DFT results

Within GGA-PBEsol, an unsupported 2.96-nm-thick nanosheet with (100) faces, made of cobalt aluminide (space group Pm3̄m, no. 221) (atomic layers: 21, termination: Al on both faces) is found to have a relaxed interlayer spacing (layers 1 and 2 from the top) of 1.312 Å, a relaxed interlayer spacing (layers 2 and 3 from the top) of 1.481 Å and a relaxed interlayer spacing (layers 3 and 4 from the top) of 1.429 Å.

A free-standing 0.72 nm thick (110) film of Al3Sc (space group Pm-3m) (5 atomic layers, both faces Al-terminated, with 4.2 Cl atoms/nm² adsorbed in an ordered layer on the top face) was studied in r²SCAN, where its relaxed interlayer spacing (layers 1 and 2 from the top) equals 1.385 Å, its relaxed interlayer spacing (layers 2 and 3 from the top) equals 1.500 Å and its relaxed interlayer spacing (layers 3 and 4 from the top) equals 1.504 Å.

An unsupported 0.78-nm-thick nanosheet with (100) faces, made of platinum (space group Fm3̄m, no. 225) (4-atomic-layer-thick film) was studied in GGA-PBEsol, where its relaxed interlayer spacing (layers 1 and 2 from the top) equals 1.899 Å, its relaxed interlayer spacing (layers 2 and 3 from the top) equals 1.931 Å and its relaxed interlayer spacing (layers 3 and 4 from the top) equals 1.899 Å.

A free-standing 1.16 nm thick (100) film of Ta (space group Im-3m) (7 atomic layers) was studied in r²SCAN, where its relaxed interlayer spacing (layers 1 and 2 from the top) equals 1.443 Å, its relaxed interlayer spacing (layers 2 and 3 from the top) equals 1.656 Å and its relaxed interlayer spacing (layers 3 and 4 from the top) equals 1.693 Å.

An unsupported 1.33-nm-thick nanosheet with (100) faces, made of rhodium (space group Fm3̄m, no. 225) (7-atomic-layer-thick film) was studied in r²SCAN, where its relaxed interlayer spacing (layers 1 and 2 from the top) equals 1.824 Å, its relaxed interlayer spacing (layers 2 and 3 from the top) equals 1.902 Å and its relaxed interlayer spacing (layers 3 and 4 from the top) equals 1.909 Å.

Within r²SCAN, an unsupported 1.43-nm-thick nanosheet with (0001) faces, made of molybdenum phosphide (space group P6̄m2, no. 187) (atomic layers: 9, termination: Mo on both faces) is found to have a relaxed interlayer spacing (layers 1 and 2 from the top) of 1.395 Å, a relaxed interlayer spacing (layers 2 and 3 from the top) of 1.687 Å and a relaxed interlayer spacing (layers 3 and 4 from the top) of 1.578 Å.

Within r²SCAN, an unsupported 1.04-nm-thick nanosheet with (100) faces, made of ruthenium aluminide (space group Pm3̄m, no. 221) (7 atomic layers thick, Al-terminated top and bottom, top side covered with 5.6 ordered N adatoms per nm²) is found to have a relaxed interlayer spacing (layers 1 and 2 from the top) of 1.269 Å, a relaxed interlayer spacing (layers 2 and 3 from the top) of 1.592 Å and a relaxed interlayer spacing (layers 3 and 4 from the top) of 1.431 Å.

Within r²SCAN, an unsupported 1.53-nm-thick nanosheet with (111) faces, made of cobalt disilicide (space group Fm3̄m, no. 225) (slab of 15 atomic layers cleaved to leave Si 0.77 Å above the underlying Co plane on each face) is found to have a relaxed interlayer spacing (layers 1 and 2 from the top) of 0.651 Å, a relaxed interlayer spacing (layers 2 and 3 from the top) of 0.775 Å and a relaxed interlayer spacing (layers 3 and 4 from the top) of 1.513 Å.

Within r²SCAN, an unsupported 0.84-nm-thick nanosheet with (001) faces, made of nickel monosilicide (space group Pnma, no. 62) (12 atomic layers, Si termination top and bottom, bulk-truncated d_12(Si–Ni) = 0.59 Å, ordered H adatoms (5.9 nm⁻²) on the top face only) is found to have a relaxed interlayer spacing (layers 1 and 2 from the top) of 0.705 Å, a relaxed interlayer spacing (layers 2 and 3 from the top) of 0.619 Å and a relaxed interlayer spacing (layers 3 and 4 from the top) of 0.440 Å.

Within r²SCAN, an unsupported 1.71-nm-thick nanosheet with (0001) faces, made of ruthenium (space group P6₃/mmc, no. 194) (8-atomic-layer slab, ordered H adsorption on the top side at a coverage of 7.9 × 10¹⁴ atoms/cm²) is found to have a relaxed interlayer spacing (layers 1 and 2 from the top) of 2.081 Å, a relaxed interlayer spacing (layers 2 and 3 from the top) of 2.131 Å and a relaxed interlayer spacing (layers 3 and 4 from the top) of 2.145 Å.

Within r²SCAN, an unsupported 1.82-nm-thick nanosheet with (110) faces, made of nickel monoaluminide (space group Pm3̄m, no. 221) (9-atomic-layer-thick film) is found to have a relaxed interlayer spacing (layers 1 and 2 from the top) of 2.016 Å, a relaxed interlayer spacing (layers 2 and 3 from the top) of 2.015 Å and a relaxed interlayer spacing (layers 3 and 4 from the top) of 2.030 Å.

Within r²SCAN, a free-standing 1.17 nm thick (001) film of MoSi2 (space group I4/mmm) (9 atomic layers, both faces Si-terminated and cut 1.29 Å above the next Mo layer, with 9.7 H atoms/nm² adsorbed in an ordered layer on the top face) is found to have a relaxed interlayer spacing (layers 1 and 2 from the top) of 1.332 Å, a relaxed interlayer spacing (layers 2 and 3 from the top) of 1.250 Å and a relaxed interlayer spacing (layers 3 and 4 from the top) of 1.321 Å.

A free-standing 1.86 nm thick (111) film of Cu (space group Fm-3m) (9 atomic layers) was studied in r²SCAN, where its relaxed interlayer spacing (layers 1 and 2 from the top) equals 2.050 Å, its relaxed interlayer spacing (layers 2 and 3 from the top) equals 2.061 Å and its relaxed interlayer spacing (layers 3 and 4 from the top) equals 2.067 Å.